We ran r²SCAN+U on monoclinic CaV₃O₅ (calcium vanadium oxide) in P2₁/m, #11 and found that its mean Bader charge (Ca) is 1.56 e, its mean Bader charge (V) is 1.78 e and its mean Bader charge (O) is -1.38 e.